Simulation summary

When L12 MnPt3(221) surface [Pm-3m] is calculated with r²SCAN, the specific surface energy is 1.99 J m-2.

We ran r²SCAN on Zr4Ir(121) surface [I4/m] and found that its specific surface energy is 1.62 J m-2.

We ran r²SCAN on the (001) surface of Ni7AlAs2 [I4/mmm] (no spin) and found that its specific surface energy is 1.45 J m-2.

We ran r²SCAN on Y4Si3(111) surface [I-43d] and found that its specific surface energy is 1.42 J m-2.

We ran r2SCAN+rVV10 on Ca2Zn(PO4)2·2H2O(110) surface [P-1] and found that its specific surface energy is 0.71 J m-2.

When Zr5NbC6(131) surface [C2/m] is calculated with r²SCAN, the specific surface energy is 1.62 J m-2.

When Be3Al2Si6O18(10-12) surface [P6/mcc] is calculated with r²SCAN, the specific surface energy is 1.48 J m-2.

We ran r2SCAN+D4 on the (101) surface of P4Se5 [Pna21] and found that its specific surface energy is 0.18 J m-2.

When the (11-1) surface of Cs3Co2F9 [C2/c] is calculated with r²SCAN, the specific surface energy is 0.15 J m-2.

We ran r2SCAN+rVV10 on PH4Br(100) surface [P4/nmm] and found that its specific surface energy is 0.24 J m-2.

When LiAu4F5(112) surface [I4] is calculated with r2SCAN+rVV10 (remark: perhaps lowered by a distortion), the specific surface energy is 0.32 J m-2.

We ran r2SCAN+rVV10 on C15H8O2NF3(201) surface [Cc] and found that its specific surface energy is 0.16 J m-2.

We ran r²SCAN on Mn5Ga3(110) surface [Cmmm] and found that its specific surface energy is 1.44 J m-2.

We ran r²SCAN on Co5Al4Si(105) surface [P4/mmm] and found that its specific surface energy is 2.16 J m-2.

When Mn2Fe5Al(111) surface [P4/mmm] is calculated with r²SCAN, the specific surface energy is 2.33 J m-2.

We ran r²SCAN on the (101) surface of wulfenite (PbMoO4) [I41/a] and found that its specific surface energy is 0.32 J m-2.

We ran r²SCAN on PrNiHg(20-21) surface [P-62m] (no spin) and found that its specific surface energy is 1.03 J m-2.

We ran r²SCAN on the (130) surface of CaNi3Zn2 [Cmmm] (no spin) and found that its specific surface energy is 1.54 J m-2.

When half-Heusler TiCoSb(331) surface (no spin) is calculated with r²SCAN (remark: may be polar), the specific surface energy is 2.08 J m-2.

We ran r²SCAN on CsLi2(OH)3(010) surface [Cmcm] and found that its specific surface energy is 0.12 J m-2.

We ran r²SCAN on MgCoGa(211) surface [P4122] and found that its specific surface energy is 1.32 J m-2.

We ran r2SCAN+rVV10 on Hg5Te4S(10-11) surface [R3m] and found that its specific surface energy is 0.30 J m-2.

We ran r2SCAN+rVV10 on Pb5ZrTi4O15(210) surface [P4] and found that its specific surface energy is 1.05 J m-2.

We ran r²SCAN on VWO4(010) surface [Pbcn] and found that its specific surface energy is 1.27 J m-2.